[r2SCAN+rVV10 shifted to the HSE06 gap] K₃La₂AcSe₆ in C2/m: photon energy at which the direct absorption coefficient reaches 1 μm⁻¹ = 3.41 eV, theoretical absorption onset energy minus bandgap = 0.33 eV, photon energy at which the direct absorption coefficient reaches 10 μm⁻¹ = 3.53 eV, α_direct at λ = 589 nm = 0.00 per μm, ideal solar cell efficiency η (thickness L = 0.5 μm, direct absorption) = 1.5 %
[r2SCAN+rVV10 shifted to the HSE06 gap] Cs₃CaMg₂Br₉ in P-3m1: n∞ = 1.80, ε_inf = 3.23, n at 589 nm = 1.83, Δn(λ → ∞) = 0.000, 589 nm birefringence = 0.000, constringence = 35
[r2SCAN+U+rVV10] NaYMnBr₆ in P-31c: m*_DOS (electrons) = 6.4 m_0, effective density of states in the conduction band at room temperature = 4e+20 per cm³, energy separation to the next conduction band of the same spin = 0.04 eV, hole effective mass = 10 m_0, effective hole mass for density of states calculations = 13 m_0, hole effective density of states (Nv) at room temperature = 1.1e+21 per cm³
[r2SCAN+rVV10] C14H15N3OS2 in P-1: mean net atomic charge of C from Bader analysis = 0.28 e, mean net atomic charge of H from Bader analysis = 0.07 e, mean net atomic charge of O from Bader analysis = -1.23 e, mean net atomic charge of N from Bader analysis = -1.28 e, mean net atomic charge of S from Bader analysis = 0.07 e